First-principles data

r2SCAN ΔSCF on r2SCAN+rVV10 geometries predicts that a surface O atom (bonded to 3 Al; 3.0 Å below the adsorbate-free surface's top heavy atom) beside reacted HBr (split into Br (with no bond to the surface) and H (on O)) on a-Al₂O₃ with OH coverage of 7.2 nm⁻² (0.90 nm⁻² coverage) (remark: its lab check passed, but had no case like this; one small patch, and a learned potential made the glass; the surface is metastable, as it has a lower form; other products may be lower) has a core-level O 1s binding energy (from the vacuum level of the adsorbate-free surface, calibrated to one measured line) of 535.69 eV, a core-level O 1s binding-energy shift (relative to the substrate's own line) of -0.34 eV, an initial-state part of the O 1s shift (relative to the substrate's own line) of -0.56 eV and a final-state (screening) part of the O 1s shift (relative to the substrate's own line) of 0.22 eV.
r2SCAN+rVV10 gives layered hexagonal (held flat) Al0.75Sc0.25N with Ga on 50% of the cation sites (stress-free, one quasi-random Ga24Sc12Al12N48 cell) a volume per cation site of 22.43 Å³ and a c/a ratio of 1.309.
RPBE predicts that Ta on Ti's site in rock-salt TiN (space group Fm-3m) (remark: not checked against measurements) has an isotropic principal value of the elastic dipole (positive if it expands the crystal) of 4.6 eV.
PBEsol with a finer k-mesh on r2SCAN+rVV10 geometries predicts that a shorted capacitor of wurtzite AlN (0001) between Cr(110) electrodes (8 cation planes thick, bcc Cr strained to fit the film, abrupt single-domain model) (remark: the same calculation in HSE06 missed its lab check) has an electron barrier (interface that the polarization points away from) of 1.72 eV, an electron barrier (interface that the polarization points toward) of 2.48 eV, a hole barrier (interface that the polarization points away from) of 2.52 eV and a hole barrier (interface that the polarization points toward) of 1.76 eV.
transition-state theory on optB88-vdW//r2SCAN+rVV10 gives bis(ethylcyclopentadienyl)ruthenium adsorbed on a full inhibitor layer of butanoic acid (bound by nPrCOOH + NH2* → C4H7O2* + NH3; 4.3 per nm²), less one molecule per cell, on NH₂/NH-terminated amorphous Si₃N₄ (4.3 NH₂/nm², 4.3 NH/nm²) (1.16 nm² supercell) (remark: not checked against measurements; one patch of a glass that a learned potential made; the slab has a lower form; with estimated vibrations) a Arrhenius activation energy of molecular desorption (250 °C) of 0.90 eV, a log10 of the rate constant of molecular desorption in s⁻¹ (150 °C) of 7.5, a log10 of the rate constant of molecular desorption in s⁻¹ (250 °C) of 9.6 and a log10 of the rate constant of molecular desorption in s⁻¹ (350 °C) of 11.0.
scalar-relativistic PBE0 predicts that a two-atom system of uncharged Cr and Cs in free space (lowest electronic state found, classical scattering, repulsive part of the potential, vs. center-of-mass energy) (remark: not checked against measurements) has a momentum-transfer cross section (at 100 eV) of 4.67 Å², a momentum-transfer cross section (at 300 eV) of 2.86 Å², a momentum-transfer cross section (at 1000 eV) of 1.50 Å² and a momentum-transfer cross section (at 3000 eV) of 0.783 Å².
RPBE gives an isolated W adatom on Ru(0001) under 3% biaxial compressive strain (remark: not checked against measurements) a hopping diffusion barrier in the easiest direction of 0.593 eV.
HSE06-D3//r2SCAN+rVV10 predicts that AlMe2Cl-adsorbed Si(111) slab with one F atom on each top Si atom (not dissociated, surface concentration 0.87E14 cm-2) (remark: not checked against measurements; an idealized termination; counts from the monomer, though the vapour can be largely dimers; at best metastable, as a reacted form is lower in r2SCAN+rVV10) has an adsorption energy (negative if bound) of -0.49 eV.
transition-state theory on r2SCAN+rVV10 gives the reaction Mo(CO)6 → Mo(CO)5* + CO* at a full inhibitor layer of hexafluoroacetylacetone (enol) (bound by Hhfac → C5HO2F6* + ½ H2; 2.0 per nm²) on clean W(110) (in-plane cell area 1.48 nm², pressure of the gas 10 Pa) (remark: not checked against measurements; from a constrained structure, not a true saddle; the inhibitors move aside, over an unknown barrier; the top may be a constrained point on the way into the layer; with estimated vibrations) a Arrhenius activation energy of the reaction from the adsorbed state (250 °C) of 0.54 eV, a log10 of the prefactor of the reaction from the adsorbed state in s⁻¹ (250 °C) of 13.5, a log10 of the rate constant of the reaction from the adsorbed state in s⁻¹ (250 °C) of 8.2, a log10 of the reverse rate constant in s⁻¹ (250 °C) of 2.5 and a log10 of the forward rate per site in s⁻¹, ignoring the reverse reaction (250 °C) of 0.7.
binary-encounter-Bethe (BEB) theory on Hartree-Fock orbitals with an ωB97M-V threshold predicts that gaseous C2F (name: fluoroethynyl radical) (remark: not checked against measurements) has a total electron-impact ionization cross section at 100 eV of 4.19 Å², a total electron-impact ionization cross section at 200 eV of 3.56 Å², a total electron-impact ionization cross section at 500 eV of 2.22 Å² and a total electron-impact ionization cross section at 1000 eV of 1.38 Å².
transition-state theory with Eckart tunneling on r2SCAN-D4//ωB97X-D3(BJ) gives the gas-phase reaction SiCl3(CH2CH2CH3) + cyclo[OSiH2OSiH2OSiH2] → SiCl2(CH2CH2CH3)(OSiH2OSiH2OSiH2Cl) (second reactant: a molecular model of a siloxane ring of three Si; surface modeled: silica) (remark: not checked against measurements; part of the path wasn't followed, so the barrier may be higher) a log10 of the rate constant in cm³ molecule⁻¹ s⁻¹ (100 °C, high-pressure limit) of -32.9, a log10 of the rate constant in cm³ molecule⁻¹ s⁻¹ (200 °C, high-pressure limit) of -29.2, a log10 of the rate constant in cm³ molecule⁻¹ s⁻¹ (300 °C, high-pressure limit) of -26.8 and a log10 of the rate constant in cm³ molecule⁻¹ s⁻¹ (400 °C, high-pressure limit) of -25.0.
r2SCAN predicts that an O atom (bonded to 1 In, 1 Ga and 1 Zn; 2.94 Å from the defect) at interstitial H (charge -1; as H on metal; nearest metals In at 1.9 Å, In at 2.0 Å, Zn at 3.3 Å, Zn at 3.3 Å and Ga at 3.3 Å) in amorphous InGaZnO₄ (remark: not checked against measurements; a learned potential made the glass; usually not the lowest form at this charge; without the cell's charged background, about 0.2 eV higher per unit of positive charge; with the core hole its sign may differ) has an initial-state O 1s binding-energy shift (relative to its element's mean in the defect-free film) of 0.13 eV and an initial-state O 1s binding-energy shift (relative to the same atom without the defect) of 0.06 eV.
ωB97X-D3(BJ) predicts that the oxidative addition RhCl(CO)₂(g) + N₂H₄(g) → Rh(NH₂)₂Cl(CO)₂(g) has a reaction entropy at 298 K and 1 bar of -161.7 J/(mol K) and a zero-point contribution to the reaction enthalpy of -1.5 kJ/mol.
r2SCAN+rVV10 predicts that the etch step *TiF2 + *O + HF(g) + HF(g) → *TiF2-F + *O-H + HF(g) (HF splitting its H-F bond over TiF2 and O, with a second HF as the proton's relay) on fluorine-terminated (110) face of rutile TiO₂ with 5.2 bridging and 5.2 singly coordinated F per nm² (before the step, one Ti at the site has bonded neighbors O at 1.86, 1.90, 1.90, 2.02 Å and F at 1.97, 1.97 Å, simulation cell area 1.15 nm²) (remark: sensitive to the slab's thickness; the surface is metastable, as it has a lower form) has a Ti-F distance at the transition state (a bond that the reaction forms) of 2.01 Å, a F-H distance at the transition state (a bond that the reaction forms) of 1.11 Å, a O-H distance at the transition state (a bond that the reaction forms) of 1.23 Å, a F-H distance at the transition state (a bond that the reaction breaks, shorter of two) of 1.17 Å, a F-H distance at the transition state (a bond that the reaction breaks, longer of two) of 1.19 Å and a lower bound on the transition state's imaginary frequency of 985 cm-1.
r2SCAN+rVV10 predicts that the reaction SiH2(g) → SiH2* (addition to dangling bonds; the Si atom bridges the two sites) at an atom of a step's edge and a top atom bonded to it (bare C and bare Si) on bilayer-stepped 4H-SiC(0001), otherwise H-saturated (2.62 nm² surface cell) (remark: this method missed its lab check on barriers; no saddle was found) has an activation barrier (from the start of the path) of 0.00 eV.
r2SCAN with a full core hole predicts that an O atom (neighbours Ga at 1.85 Å (which has 5 O), Zn at 1.92 Å (4 O), Zn at 1.94 Å (4 O)) in amorphous In-Ga-Zn oxide (In:Ga:Zn = 1:3:2) (defect-free, quenched sample 3, 1 eV broadening, energy scale calibrated to ZnO's measured peak) (remark: such values missed their lab check; a learned potential made the glass) has an onset of the O K-edge absorption (where the cross-section reaches 0.25 Mb) of 532.24 eV, a centroid of the O K-edge absorption (over 528 to 548 eV) of 538.73 eV, a peak energy of the O K-edge absorption (1st of 3 peaks) of 534.7 eV, a peak energy of the O K-edge absorption (2nd of 3 peaks) of 540.2 eV and a peak energy of the O K-edge absorption (3rd of 3 peaks) of 543.5 eV.